At the r2SCAN level, Ti on Si's site near the interface of SiO2 on the polar faces of 4H-SiC (1.3 Å into the 4H-SiC from interface 2, the C face, (000-1), of 4H-SiC against SiO2, at a site bonded to 4 C) (remark: one site in one model; a metastable level in HSE06; includes a wider rearrangement of the stack; its depth differs with its charge) shows a transition level above valence band of 4H-SiC (-1/-2) of 1.65 eV.